First-principles data

[the study of a defect (r2SCAN, against HSE06's band edges)] BaGeSi3O9 (P-6c2, #188), point defect N_O: acceptor-related emission peak energy = 2.24 eV, defect formation energy at mid-gap under the most favorable growth conditions = 2.55 eV